Formula	Space group	Case	Method	Result
AsBiHf$_{4}$Sb$_{2}$Ti$_{4}$	Amm2, No. 38	-	optB86b-vdW	D(E) averaged from about 0.4 eV below to about 0.4 eV above E$_{F}$ 0.684 states/eV per atom
LuPd	P2$_{1}$/m, No. 11	-	optB86b-vdW	D(E) averaged from about 0.4 eV below to about 0.4 eV above E$_{F}$ 0.585 states/eV per atom
TaSnSe2	P-6m2	-	DFT (PBEsol)	D(E) averaged from about 0.4 eV below to about 0.4 eV above E$_{F}$ 0.409 states/eV per atom
AgPd$_{3}$	R$\bar{3}$m, No. 166	-	N12	D(E) averaged from about 0.4 eV below to about 0.4 eV above E$_{F}$ 0.974 states/eV per atom
MgNiPt$_{2}$	C2/m, No. 12	-	SOGGA	D(E) averaged from about 0.4 eV below to about 0.4 eV above E$_{F}$ 0.861 states/eV per atom; spin polarisation near the Fermi level -16.02 %; highest spin moment of any atom 0.441 Bohr magnetons
Ba$_{2}$Ga$_{3}$Si	Amm2, No. 38	-	WC	D(E) averaged from about 0.4 eV below to about 0.4 eV above E$_{F}$ 0.578 states/eV per atom
GeHfMo	Pnma, No. 62	+3% isotropic strain within the (100) plane	WC	D(E) averaged from about 0.4 eV below to about 0.4 eV above E$_{F}$ 0.503 states/eV per atom
MgMnPt$_{2}$	Pmmm, No. 47	at 1.5 gigapascals	r2SCAN meta-GGA	D(E) averaged from about 0.4 eV below to about 0.4 eV above E$_{F}$ 0.286 states/eV per atom; highest Γ-point phonon frequency of the simulation cell 305.6 cm^-1; highest spin moment of any atom 4.194 Bohr magnetons
Cu$_{2}$HgSe$_{2}$SnTe$_{2}$	Fmm2, No. 42	-	r2SCAN meta-GGA	D(E) averaged from about 0.4 eV below to about 0.4 eV above E$_{F}$ 0.156 states/eV per atom; highest Γ-point phonon frequency of the simulation cell 208.0 cm^-1
Ga$_{4}$HfSc$_{3}$Ta$_{4}$	I4mm, No. 107	uniaxial [100] strain of -4.5%, laterally clamped	mBEEF	D(E) averaged from about 0.4 eV below to about 0.4 eV above E$_{F}$ 0.733 states/eV per atom
In$_{7}$Pb$_{2}$	P$\bar{3}$1m, No. 162	-	OFR2	D(E) averaged from about 0.4 eV below to about 0.4 eV above E$_{F}$ 0.455 states/eV per atom
Nb$_{3}$Pd	Pm$\bar{3}$n, No. 223	-	r2SCAN meta-GGA	D(E) averaged from about 0.4 eV below to about 0.4 eV above E$_{F}$ 1.063 states/eV per atom; isotropic shear modulus μ (Hill approximation) 76.85 GPa; VRH Young's modulus 204.0 GPa; elastic stiffness coefficient c$_{11}$ 359.6 GPa; elastic stiffness coefficient c$_{12}$ 115.8 GPa; elastic stiffness coefficient c$_{44}$ 55.94 GPa
Se$_{8}$Ti$_{3}$Zr	R$\bar{3}$m, No. 166	-	r2SCAN+D3(BJ)	D(E) averaged from about 0.4 eV below to about 0.4 eV above E$_{F}$ 0.215 states/eV per atom
Cr$_{3}$Ir$_{2}$PtZr$_{6}$	Cmmm, No. 65	-	HSE06 hybrid DFT	D(E) averaged from about 0.4 eV below to about 0.4 eV above E$_{F}$ 0.524 states/eV per atom; spin polarisation near the Fermi level -36.09 %; highest spin moment of any atom 3.267 Bohr magnetons
SiGe3C4	Pm	-	DFT (PBEsol)	D(E) averaged from about 0.4 eV below to about 0.4 eV above E$_{F}$ 0.285 states/eV per atom; highest Γ-point phonon frequency of the simulation cell 1274 cm^-1
MgCdRh2Ge	Cm	-	HSE12s	D(E) averaged from about 0.4 eV below to about 0.4 eV above E$_{F}$ 0.346 states/eV per atom; energy of mixing ΔE$_{mix}$ (reference states: Mg$_{2}$Rh$_{2}$Ge and Cd$_{2}$Rh$_{2}$Ge, both in space group Immm) -2.435 meV per atom